{"compound": "Pt₂RhY₅", "space_group": "Pbam, orthorhombic", "method": "DFT-r2SCAN", "real part of the relative permittivity at 633 nm": -4.0, "imaginary part of the dielectric function at 633 nm": 16}
{"compound": "MgZn2-type Mn₂Th", "method": "DFT-r2SCAN", "real part of the relative permittivity at 633 nm": -7.6, "imaginary part of the dielectric function at 633 nm": 27}
{"compound": "CaMg₄Rh", "space_group": "Pmma, orthorhombic", "method": "DFT-r2SCAN", "real part of the relative permittivity at 633 nm": -8.8, "imaginary part of the dielectric function at 633 nm": 8.7}
{"compound": "AgSe₂", "space_group": "C2/m, monoclinic", "method": "r²SCAN+rVV10", "real part of the relative permittivity at 633 nm": 0.52, "imaginary part of the dielectric function at 633 nm": 11}
{"compound": "AgNSr₂Zn", "space_group": "P2₁/m, monoclinic", "method": "DFT-r2SCAN", "real part of the relative permittivity at 633 nm": 3.1, "imaginary part of the dielectric function at 633 nm": 6.0}
{"compound": "TiAl3-type Pd₃Tl", "method": "DFT-r2SCAN", "real part of the relative permittivity at 633 nm": -8.8, "imaginary part of the dielectric function at 633 nm": 20}
{"compound": "Ac₄CdMg₃", "space_group": "P4/mmm, tetragonal", "method": "DFT-r2SCAN", "real part of the relative permittivity at 633 nm": -7.8, "imaginary part of the dielectric function at 633 nm": 24}
{"compound": "Ta3Ru2Rh", "space_group": "P4/mmm", "method": "DFT-r2SCAN", "real part of the relative permittivity at 633 nm": 7.6, "imaginary part of the dielectric function at 633 nm": 25}
{"compound": "AgF₆Sr", "space_group": "R-3m, rhombohedral", "method": "DFT-r2SCAN", "real part of the relative permittivity at 633 nm": 4.8, "imaginary part of the dielectric function at 633 nm": 0.61}
{"compound": "CaLa₂Y₂", "space_group": "R-3m, rhombohedral", "method": "DFT-r2SCAN", "real part of the relative permittivity at 633 nm": -5.0, "imaginary part of the dielectric function at 633 nm": 21}
{"compound": "TiTa2Sn", "space_group": "P4/mmm", "method": "DFT-r2SCAN", "real part of the relative permittivity at 633 nm": 0.27, "imaginary part of the dielectric function at 633 nm": 25}
{"compound": "IrS₂SeY₄", "space_group": "P2/m, monoclinic", "method": "DFT-r2SCAN", "real part of the relative permittivity at 633 nm": 5.0, "imaginary part of the dielectric function at 633 nm": 3.0}
{"compound": "Ba2PdAu3Al4", "space_group": "P-4m2", "method": "DFT-r2SCAN", "real part of the relative permittivity at 633 nm": -10, "imaginary part of the dielectric function at 633 nm": 15}
{"compound": "Co₄NbSc₃", "space_group": "I4/mmm, tetragonal", "method": "DFT-r2SCAN", "real part of the relative permittivity at 633 nm": 11, "imaginary part of the dielectric function at 633 nm": 19}
{"compound": "CuSbS", "space_group": "Pnma", "method": "DFT-r2SCAN", "real part of the relative permittivity at 633 nm": 15, "imaginary part of the dielectric function at 633 nm": 11}
{"compound": "CdPbYb₂", "space_group": "Fm-3m, cubic", "method": "DFT-r2SCAN", "real part of the relative permittivity at 633 nm": -4.0, "imaginary part of the dielectric function at 633 nm": 17}
{"compound": "RhSrZn", "space_group": "P4/nmm, tetragonal", "method": "DFT-r2SCAN", "real part of the relative permittivity at 633 nm": 3.6, "imaginary part of the dielectric function at 633 nm": 12}
{"compound": "Au₃Y₃Zn₈", "space_group": "C2/m, monoclinic", "method": "DFT-r2SCAN", "real part of the relative permittivity at 633 nm": -9.9, "imaginary part of the dielectric function at 633 nm": 18}
{"compound": "BiCa₅Ir₂", "space_group": "I4/mcm, tetragonal", "method": "DFT-r2SCAN", "real part of the relative permittivity at 633 nm": 3.8, "imaginary part of the dielectric function at 633 nm": 10}
{"compound": "GaIrLa₂Rh", "space_group": "P4/nmm, tetragonal", "method": "DFT-r2SCAN", "real part of the relative permittivity at 633 nm": 0.72, "imaginary part of the dielectric function at 633 nm": 24}
{"compound": "AgAl₃Ga₂", "space_group": "C2/m, monoclinic", "method": "DFT-r2SCAN", "real part of the relative permittivity at 633 nm": -40, "imaginary part of the dielectric function at 633 nm": 32}
{"compound": "La₂Si₃Zn", "space_group": "P-6m2, hexagonal", "method": "DFT-r2SCAN", "real part of the relative permittivity at 633 nm": -0.56, "imaginary part of the dielectric function at 633 nm": 20}
{"compound": "CaRh₃Ta₂", "space_group": "P4/mmm, tetragonal", "method": "DFT-r2SCAN", "real part of the relative permittivity at 633 nm": 5.2, "imaginary part of the dielectric function at 633 nm": 16}
{"compound": "Nb2V3Ge", "space_group": "R-3m", "method": "DFT-r2SCAN", "real part of the relative permittivity at 633 nm": -0.50, "imaginary part of the dielectric function at 633 nm": 34}